PET-OMat-S (machine-learned potential) predicts that monoclinic SnSi₃Ge₆ (Cm, No. 8) (remark: without LO-TO splitting) has a highest optical phonon frequency at Γ of 381 1/cm.